Simulation summary

At the r2SCAN+U level, Cu₂MnO₄ (space group I4₁/amd) shows a field gradient Vzz (Cu) of -15.0 ×10²¹ V/m², a field gradient's asymmetry (Cu) of 0.17, a quadrupole coupling size (Cu) of 79.7 MHz, a highest NQR line (Cu) of 40.0 MHz, a field gradient Vzz (Mn) of -1.18 ×10²¹ V/m² and a field gradient's asymmetry (Mn) of 0.00.
According to r2SCAN meta-GGA, La₅Rh₂Ga₅ (space group C2/m) has a field gradient Vzz (Rh) of 18.3 ×10²¹ V/m² and a field gradient's asymmetry (Rh) of 0.15.
According to r2SCAN meta-GGA, HfFe₃B₂ (space group P6/mmm) has a field gradient Vzz (Hf) of -4.02 ×10²¹ V/m², a field gradient's asymmetry (Hf) of 0.00, a quadrupole coupling size (Hf) of 328 MHz, a highest NQR line (Hf) of 70.2 MHz, a field gradient Vzz (Fe) of -3.85 ×10²¹ V/m² and a field gradient's asymmetry (Fe) of 0.42.
According to r2SCAN meta-GGA, MgCu4Sn-type PrMgNi₄ has a field gradient Vzz (Pr) of 0.00 ×10²¹ V/m², a field gradient Vzz (Mg) of 0.00 ×10²¹ V/m², a field gradient Vzz (Ni) of -1.57 ×10²¹ V/m², a field gradient's asymmetry (Ni) of 0.00, a quadrupole coupling size (Ni) of 6.14 MHz and a highest NQR line (Ni) of 3.07 MHz.
At the r2SCAN+rVV10 level, K₂Sc₂HfSe₆ (space group C2/m) shows a field gradient Vzz (K) of -1.83 ×10²¹ V/m², a field gradient's asymmetry (K) of 0.03, a quadrupole coupling size (K) of 2.67 MHz, a highest NQR line (K) of 1.33 MHz, a field gradient Vzz (Sc) of -0.25 ×10²¹ V/m² and a field gradient's asymmetry (Sc) of 0.55.
At the r2SCAN meta-GGA level, monoclinic WP₂ shows a field gradient Vzz (W) of 17.8 ×10²¹ V/m² and a field gradient's asymmetry (W) of 0.31.
At the r2SCAN meta-GGA level, Ce3Cu3Sb4 (space group I-43d) shows a field gradient Vzz (Cu) of -0.59 ×10²¹ V/m², a field gradient's asymmetry (Cu) of 0.11, a quadrupole coupling size (Cu) of 3.11 MHz, a highest NQR line (Cu) of 1.56 MHz, a field gradient Vzz (Sb) of -18.0 ×10²¹ V/m² and a field gradient's asymmetry (Sb) of 0.01.
According to r2SCAN+rVV10, TiGeSe₃ (space group Pnma) has a field gradient Vzz (Ti) of -1.65 ×10²¹ V/m², a field gradient's asymmetry (Ti) of 0.51, a quadrupole coupling size (Ti) of 9.87 MHz, a highest NQR line (Ti) of 2.06 MHz, a field gradient Vzz (Ge) of -5.10 ×10²¹ V/m² and a field gradient's asymmetry (Ge) of 0.46.
At the r2SCAN meta-GGA level, CaRhCu (space group Imma) shows a field gradient Vzz (Ca) of -0.69 ×10²¹ V/m², a field gradient's asymmetry (Ca) of 0.61, a quadrupole coupling size (Ca) of 0.677 MHz, a highest NQR line (Ca) of 0.139 MHz, a field gradient Vzz (Rh) of -7.80 ×10²¹ V/m² and a field gradient's asymmetry (Rh) of 0.10.
At the r2SCAN meta-GGA level, Zr2VAl (space group P4/mmm) shows a field gradient Vzz (Zr) of 0.50 ×10²¹ V/m², a field gradient's asymmetry (Zr) of 0.00, a quadrupole coupling size (Zr) of 2.11 MHz, a highest NQR line (Zr) of 0.633 MHz, a field gradient Vzz (V) of 2.21 ×10²¹ V/m² and a field gradient's asymmetry (V) of 0.00.
At the r2SCAN meta-GGA level, TiVC (space group I4̄2d) shows a field gradient Vzz (Ti) of 7.22 ×10²¹ V/m², a field gradient's asymmetry (Ti) of 0.86, a quadrupole coupling size (Ti) of 43.1 MHz, a highest NQR line (Ti) of 8.51 MHz, a field gradient Vzz (V) of 8.33 ×10²¹ V/m² and a field gradient's asymmetry (V) of 0.78.
According to r2SCAN meta-GGA, RhZn₃ (space group Pmmn) has a field gradient Vzz (Rh) of -1.23 ×10²¹ V/m² and a field gradient's asymmetry (Rh) of 0.98.
According to r2SCAN meta-GGA, Pd₇As₂Te (space group I4/mmm) has a field gradient Vzz (As) of 2.18 ×10²¹ V/m², a field gradient's asymmetry (As) of 0.00, a quadrupole coupling size (As) of 16.4 MHz, a highest NQR line (As) of 8.21 MHz, a field gradient Vzz (Te) of 8.48 ×10²¹ V/m² and a field gradient's asymmetry (Te) of 0.00.
According to r2SCAN meta-GGA, Pd₇Bi₂Se₂ (space group C2/m) has a field gradient Vzz (Bi) of -44.9 ×10²¹ V/m², a field gradient's asymmetry (Bi) of 0.03, a quadrupole coupling size (Bi) of 458 MHz, a highest NQR line (Bi) of 76.3 MHz, a field gradient Vzz (Se) of -18.2 ×10²¹ V/m² and a field gradient's asymmetry (Se) of 0.32.
According to r2SCAN meta-GGA, La₄RhSn₂ (space group P2₁/m) has a field gradient Vzz (Rh) of 23.4 ×10²¹ V/m² and a field gradient's asymmetry (Rh) of 0.43.
According to r2SCAN+rVV10, BaAgScSe3 (space group Pnma) has a field gradient Vzz (Sc) of -1.80 ×10²¹ V/m², a field gradient's asymmetry (Sc) of 0.55, a quadrupole coupling size (Sc) of 9.58 MHz and a highest NQR line (Sc) of 1.99 MHz.